bare Pt(111), one impact of a neutral 6.8 eV Xe atom, incident at 45° from the normal, on a line that passes 1.17 Å from Pt at the top and 1.94 Å from Pt at the top, slab at 0 K, depths below the host's highest atom, negative above it by r²SCAN molecular dynamics (remark: one trajectory, not a mean) → E_k(slab) after 381.7 fs 1.43 eV